Calculated properties

According to HSE06, CaYAlGeO6 (Pc) has a magnetic moment per atom of 0.0 μB per atom.
According to r2SCAN+rVV10, K12Mg11AlTe12SCl11 (P1) has a magnetic moment per atom of 0.0 μB per atom.
According to r2SCAN, ThZrSb (P4/nmm) has a magnetic moment per atom of 0.0 μB per atom.
At the r2SCAN level, BaSnN2 (R-3m) shows a magnetic moment per atom of 0.0 μB per atom.
At the r2SCAN level, WMo2B2 (P4/mbm) shows a magnetic moment per atom of 0.0 μB per atom.
At the revTPSS level, Ir14Zn14B (P3) shows a magnetic moment per atom of 0.0 μB per atom.
At the r2SCAN+rVV10 level, W3SeF16 (P1) shows a magnetic moment per atom of 0.0 μB per atom.
At the r2SCAN level, Ca3SiO5 (I4/mcm) shows a magnetic moment per atom of 0.0 μB per atom.
According to r2SCAN+rVV10, Tl2ZnGeTe4 (I-42m) has a magnetic moment per atom of 0.0 μB per atom.
At the r2SCAN level, Cu9Sb3BTe12 (R3) shows a magnetic moment per atom of 0.0 μB per atom.
At the r2SCAN level, Al4O2(BO4)(BO3) (Cmc21) shows a magnetic moment per atom of 0.0 μB per atom.
According to r2SCANh, t-LiMnO2 has a magnetic moment per atom of 0.0 μB per atom.